{"compound": "VSiC2", "space_group": "P3m1", "method": "DFT-PBEsol", "formation energy [eV atom⁻¹]": 0.0}
{"compound": "Pt3Zn3Bi2", "space_group": "Pmm2", "method": "DFT-PBEsol", "formation energy [eV atom⁻¹]": -0.1}
{"compound": "SnSi2CGe2", "space_group": "Imm2", "method": "MACE-MPA-0 (machine-learned potential)", "remark": "doubtful: it relaxed to a cell whose proportions differ from the given one's by over 8%", "formation energy [eV atom⁻¹]": 0.3}
{"compound": "Pd-Co compound PdCo5", "space_group": "P-6m2", "method": "DFT-PBE", "formation energy [eV atom⁻¹]": 0.1}